According to PBEsol, CsRbLiDyBr6 in Pmmm has an average bond length from Cs to its 12 closest atoms of 3.874 Å.
At the MACE-MPA-0 (machine-learned potential) level, a neutral Tl-on-Rb antisite defect (TlRb) in cubic Rb₂NaTlF₆ in Fm3̄m, No. 225 (40-site supercell, all Δμ = 0 relative to the elemental phases) shows an energy of formation of 2.07 eV.
According to r2SCAN, a neutral Y-on-In antisite defect (YIn) in hexagonal YNi₂In in P6₃/mmc, No. 194 (32-atom simulation cell) has an electronic density of states near the Fermi level (within about 0.4 eV) of 0.644 states/eV per atom.
According to r2SCAN, MnPtF6 in R-3 (remark: not the ground state) has a largest local magnetic moment (spin contribution) of 4.266 μ_B.
At the SG4 level, tetragonal Ca₆ZnGa in I4/mmm, No. 139 shows an electronic density of states near the Fermi level (within about 0.2 eV) of 0.788 states/eV per atom.
At the PBEsol level, the (100) surface of NiS2 in Pnnm (13.6 Å film) shows an electronic density of states near the Fermi level (within about 0.2 eV) of 0.730 states/eV per atom.
At the r2SCAN level, monoclinic SrPt₃P in C2/m, No. 12 shows a lattice parameter a of 8.252 Å, a unit-cell edge length b of 8.252 Å and a c-axis lattice parameter of 5.416 Å.
At the MACE-MPA-0 (machine-learned potential) level, a neutral Pd monovacancy (VPd) (site 2 of 3) in tetragonal Ba₂SrPd₄Sn₃ in P4̄m2, No. 115 (30-site supercell, all Δμ = 0 relative to the elemental phases) shows an energy of formation of 1.18 eV.
According to PBEsol, monoclinic La₃NTeSe in P2₁/m, No. 11 has an atomic volume of 29.5 Å^3/atom.
According to HSE06, Cr substituting for Si (CrSi) in monoclinic Si₂CN₄ in Pc, No. 7 (1/8 substitution) (remark: doubtful: two programs disagree under PBEsol) has a largest local magnetic moment (spin contribution) of 1.917 μ_B.
Measurements on undoped CdSe (zincblende, F-43m) find a band gap of 1.7 eV (300 K). At the HSE06 level, Pb substituting for Cd (PbCd) in zinc-blende CdSe (1/16 substitution) shows a calculated largest eigenvalue gap in the neighborhood of the Fermi level of 1.258 eV and a calculated energy separation between the highest filled and lowest empty states of 1.258 eV.
At the optB88-vdW level, the (110) surface plane of cubic MgPtPdAl in F4̄3m, No. 216 (17.4 Å thick) shows an electronic density of states near the Fermi level (within about 0.2 eV) of 0.380 states/eV per atom.
According to PBEsol, a (110) surface slab of YScAgCu (about 10 Å thick, with lutetium in place of the outermost yttrium) has a nearest-neighbor distance averaged over all atoms of 2.733 Å, an out-of-plane distance between the outermost atoms of 7.620 Å and a distance from a substituted site to the nearest host atom in the film of 2.718 Å.
At the PBEsol level, the (100) surface plane of orthorhombic SrAuIn in Pnma, No. 62 (3.8 Å thick) shows a surface energy γ of 0.85 J m-2.
Experimentally, undoped In2S3 (I41/amd) has a band gap of 2.1 eV. At the r2SCAN level, Ag substituting for In (AgIn) in rhombohedral In₂S₃ in R3̄c, No. 167 (1/16 substitution) shows a calculated largest eigenvalue gap in the neighborhood of the Fermi level of 0.439 eV and a calculated energy separation between the highest filled and lowest empty states of 0.290 eV.
According to HSE06, orthorhombic SrPdTe in Fdd2, No. 43 has a lattice parameter a of 4.485 Å, a c-axis lattice parameter of 16.25 Å, a volumetric mass density of 6.540 g/cm3, a nearest-neighbor distance averaged over all atoms of 2.905 Å and an average bond length from Sr to its 12 closest atoms of 3.471 Å.
At the HSE06 level, the (112̄0) surface plane of hexagonal Na₂TaVSe₄ in P6̄m2, No. 187 (3.5 Å thick) shows a calculated electronic band gap of 0.00 eV.
According to HSE06, a neutral Hf monovacancy (VHf) in trigonal ordered Hf₀.₅Zr₀.₅NbN₂ in P3m1, No. 156 (32-atom simulation cell) has an electronic density of states near the Fermi level (within about 0.4 eV) of 0.239 states/eV per atom.
According to PET-OMat-S (machine-learned potential), monoclinic ordered Sn₀.₂₅Ge₀.₇₅S₀.₅Te₀.₃₇₅Se₀.₁₂₅ in Cm, No. 8 has a speed of sound (shear waves, polycrystal) of 1.855 km s⁻¹ and a Debye temperature from elastic constants of 209.1 K.
At the PBEsol level, orthorhombic Y₄ON in F222, No. 22 shows an atomic volume of 19.7 Å^3/atom.
According to HSE06, orthorhombic Cd₄OSe₃ in Pmn2₁, No. 31 has a calculated electronic band gap of 1.22 eV.
According to PBEsol, orthorhombic CoNi₅Cu₁₀ in Cmmm, No. 65 has an electronic density of states near the Fermi level (within about 0.4 eV) of 1.007 states/eV per atom, a spin polarization ratio near the Fermi energy of -31.78 %, a largest local magnetic moment (spin contribution) of 1.521 μ_B and an alloy formation enthalpy from the Fmmm parent compounds Ni₃Cu₅ and Co₃Cu₅ of 10.15 meV/atom.
At the MACE-MPA-0 (machine-learned potential) level, vanadium substituting for As (3-fold site) in monoclinic As₂Se₃ in C2/m, No. 12 (1/12 substitution) (remark: doubtful: it includes the strain energy of another functional's geometry) shows a substitution energy E_sub of -0.85 eV.
At the HSE06 level, monoclinic Ti₂Nb₃N₅ in C2/m, No. 12 shows an electronic density of states near the Fermi level (within about 0.2 eV) of 0.346 states/eV per atom.